crystal & space group & system & functional & remark & electron affinity χ [eV] \\
\hline
(110)-oriented ordered HgS0.5Te0.5 surface & I-42d & 8.8 Å slab & N12-SX & - & 4.0 \\
WMoS2Te2 & Pm & sheet, 1 layer & rev-vdW-DF2 & doubtful & 4.9 \\